Computed values

crystal & symmetry & functional & calculated electronic band gap [eV] \\
\hline
GeSi7 & #215 & HSE06 & 1.0 \\